Simulation summary

1. amorphous SiO2 with 4.1 OH per nm², loss peak (mostly the antisymmetric Si-O stretch of O bonded to two Si) in the infrared difference spectrum (after less before, reacting groups only, field normal to the surface, 20 cm-1 line width) of the step O-H* + O-SiMe2(NMe2)* → (O)2SiMe2* + HNMe2 (earlier: SiMe2(NMe2)2 binds at O-H and loses NMe2 as HNMe2), 1.5 nm² cell: r2SCAN+rVV10 (remark: such values missed their lab check in r2SCAN+rVV10; one small patch, and a learned potential made the glass; the product may have lower forms) harmonic wavenumber 1066 cm-1
2. otherwise H-terminated Si(110), band of the scissor of SbH2 bonded to Si (one mode per cell) at the reacting site after the step SbH3(g) → SbH2* + H* (at two bonded surface atoms (bare Si and bare Si)), lateral cell size 1.3 nm²: rev-vdW-DF2 (remark: the product may have lower forms) harmonic wavenumber 779 cm-1
3. NH2/NH-terminated β-Si3N4(0001) (6.0 NH2 nm⁻², 6.0 NH nm⁻²), band of the N-H stretch of NH bonded to two Si (one mode per cell) at the reacting site before the step N-HfCl3* + NH3 → N-HfCl2(NH2)* + HCl (earlier: HfCl4 binds at N-H and loses Cl as HCl), lateral cell size 1.5 nm²: r2SCAN+rVV10 (remark: such values missed their lab check in r2SCAN+rVV10) harmonic wavenumber 3493 cm-1, anharmonic wavenumber estimated from a Morse potential 3328 cm-1, harmonic wavenumber with deuterium substituted for hydrogen 2553 cm-1
4. hydroxylated m-HfO2(-111) with 2.3 terminal and 2.3 bridging OH groups per nm², band of the O-H stretch of OH bonded to Hf (one mode per cell) at the reacting site before the step OH* + aniline → NHPh* + H2O, lateral cell size 1.3 nm²: rev-vdW-DF2 (remark: such values missed their lab check in r2SCAN+rVV10) harmonic wavenumber 3684 cm-1